* O vacancy decorated with 2 H near the interface of amorphous SiO2 on amorphous InGaZnO4 (model no. 2), 3.2 Å into the amorphous InGaZnO4 from interface 1: HSE06 (remark: one site in one model; a nearby site is lower; a lower state of another sort isn't counted; a lower structure may be missing; the passivant doesn't stay bonded at the defect; not checked against measurements) energy required to remove 2 H as free atoms, with the charge staying at +2 6.16 eV
* O vacancy decorated with 2 H atoms near the amorphous Al2O3/amorphous InGaZnO4 interface, 6.6 Å into the amorphous InGaZnO4 from interface 2: HSE06 (remark: one site in one model; includes a wider rearrangement of the stack; not checked against measurements) E_b relative to 2 free H atoms (positive if bound), E_F at the CBM of a-InGaZnO4 5.37 eV
* O vacancy decorated with 2 H atoms near the amorphous HfO2/amorphous In2O3 interface, 1.0 Å into the amorphous HfO2 from interface 1: HSE06 (remark: one site in one model; a lower structure may be missing; not checked against measurements) energy required to remove 2 H as free atoms, with the charge staying at +2 5.39 eV
* O vacancy decorated with 2 H atoms near the amorphous Al2O3/amorphous In3GaZn2O8 interface, 0.4 Å into the amorphous Al2O3 from interface 2: HSE06 (remark: one site in one model; a nearby site is lower; a lower state of another sort isn't counted; includes a wider rearrangement of the stack; a lower structure may be missing; not checked against measurements) energy required to remove 2 H as free atoms, with the charge staying at +2 4.90 eV, E_b relative to 2 free H atoms (positive if bound), E_F at the CBM of a-In3GaZn2O8 4.90 eV